crystal	space group	case	theory	HSE06+MBD-FI exfoliation energy [meV/Å²]
Sn3O4	C2/m	scheme: MBD-FI, parts: layers	HSE06+MBD-FI (on r2SCAN+rVV10's structures)	25.8
Sn4YCsS10	P-1, #2	scheme: MBD-FI, parts: layers	HSE06+MBD-FI (on r2SCAN+rVV10's structures, with its gain from restacking)	12.3